1. anatase titanium(IV) oxide [I4₁/amd], F substituting for O next to N substituting for O, charge +1, spin 1/2, about Cs symmetry, nucleus: Ti with 4 O at 1.81 to 1.98 Å, 1 N at 2.05 Å and 1 F at 2.12 Å, 2.05 Å from the atom with the most spin: DD-PBE0 on HSE06 geometries (remark: this charge is never the stable one) ⁴⁷Ti Fermi contact term a_iso 4.74 MHz, dipolar hyperfine constant T for ⁴⁷Ti (A∥ = a_iso + 2T) 0.48 MHz, ⁴⁷Ti QCC 30.0 MHz, atomic spin population (Voronoi partitioning) 0.009 electrons